First-principles data

Formula, System, Method, Remark, Energy relative to AbA BaB stacking [meV per unit cell], Interlayer spacing between the facing atomic planes [Å]
a bilayer of H-WSeTe (Te-W-Se from the bottom) on H-WSeTe (Se-W-Te from the bottom) midway between AbA BaB and AbA CbC stacking, "sites lettered from the bottom, anions in capitals", optB86b-vdW, not checked against measurements; sensitive to the choice of valence shells, 42.57, 3.716
bilayer of H-MoSTe (Te-Mo-S from the bottom) on H-MoSTe (S-Mo-Te from the bottom) in AbA CbC stacking, "sites lettered from the bottom, anions in capitals", optB86b-vdW, not checked against measurements; sensitive to the choice of valence shells, 50.32, 3.811